First-principles data

| Compound | Symmetry | System | Method | Result |
|---|---|---|---|---|
| ordered GeSe0.4Te0.6 | R-3m, rhombohedral | P = 2 GPa | r2SCAN meta-GGA | cell length a 4.083 angstrom; cell length c 49.79 angstrom; density ρ 6.263 g cm⁻³; mean nearest-neighbour distance 2.871 angstrom; minimum first-shell distance around Se 2.811 angstrom; maximum distance from Se to its first-shell neighbors 2.815 angstrom |
| HfNbO4 | Pmmn, orthorhombic | ε_biax = +0.5% in the (001) plane | DFT (PBE) | cell length a 3.592 angstrom; b-axis lattice constant 3.610 angstrom; cell length c 10.36 angstrom; density ρ 8.292 g cm⁻³; mean nearest-neighbour distance 2.055 angstrom; minimum first-shell distance around O 2.043 angstrom |
| Cu2CdSnO4 | C2/m, monoclinic | ε_biax = -0.75% in the (001) plane | DFT (PBE) | cell length a 11.83 angstrom; b-axis lattice constant 3.269 angstrom; cell length c 6.020 angstrom; density ρ 6.108 g cm⁻³; mean nearest-neighbour distance 1.938 angstrom; minimum first-shell distance around Cu 1.858 angstrom |
| SnMgO2 | - | nanosheet | DFT (PBE) | cell length a 3.934 angstrom; mean nearest-neighbour distance 2.065 angstrom; thickness t measured between outermost atomic centres 1.474 angstrom; minimum first-shell distance around Sn 2.261 angstrom; maximum distance from Sn to its first-shell neighbors 2.261 angstrom |